an adlayer of CuCp on Al/Cu-terminated θ-CuAl2(101) (1.41 nm² cell) was studied in RPBE//rev-vdW-DF2 (remark: not checked against measurements; may be far too high, as forms that rebuild the surface were set aside), where its mean formation energy per adsorbate (5.0 per nm², against Cu(s), CH4(g) and H2(g)) equals 7.50 eV.
C/Ni<sub>2</sub>Al<sub>3</sub>(10-11) adlayer system with atomic C on the Al termination (simulation cell of 1.21 nm² in the surface plane) was studied in optB88-vdW//rev-vdW-DF2 (remark: not checked against measurements), where its mean formation energy per adsorbate (0.8 per nm², against CH4(g) and H2(g)) equals 0.99 eV and its mean formation energy per adsorbate (4.1 per nm², against CH4(g) and H2(g)) equals 1.42 eV.